Computed values

| Compound | Case | Functional | Remark | Shortest bond length between an Cl atom of the adsorbate and an Ir atom of the surface [Å] | Shortest bond length between an B atom of the adsorbate and an O atom of the surface [Å] | Largest B-Cl bond length change upon adsorption [Å] |
|---|---|---|---|---|---|---|
| BCl3 on unpassivated IrO2(110) | coverage 0.83 per nm², intact | r2SCAN+rVV10 | the thin slab distorts; at best metastable, as a reacted form is lower in r2SCAN+rVV10 | 2.34 | 1.52 | 0.199 |